DFT results

- low-density a-InGaZnO4 (ρ = 5.53 g/cm³), In atom (bonded to 5 O at 2.07 to 2.27 Å), no defects, quench #8: r²SCAN (remark: such values missed their lab check, which had only other elements; a learned potential made the glass) quadrupole coupling C_Q of ¹¹⁵In 168 MHz, field-gradient asymmetry η 0.76